Mg4AlSb [R-3m], neutral Mg vacancy (10-fold site), 24-atom cell, from the pure elements / SCAN (remark: doubtful: it includes the strain energy of another functional's geometry) / ΔEf: 1.06 eV
Ti5CN4 [R-3m, No. 166], neutral missing N atom (v(N)) (site 1 of 2), 40-atom cell, from the pure elements / MACE-MPA-0 (machine-learned potential) / ΔEf: 2.93 eV
beta-Si3N4 [P6_3/m, No. 176], neutral antisite N on the Si sublattice (N(Si)), 28-atom cell, N-rich / LDA (remark: doubtful: it includes the strain energy of another functional's geometry) / ΔEf: 5.60 eV
rutile MgF2 [P4_2/mnm, No. 136], neutral missing Mg atom (v(Mg)), 24-atom cell, Mg-rich / PBE+D3 (remark: doubtful: it includes the strain energy of another functional's geometry) / ΔEf: 13.44 eV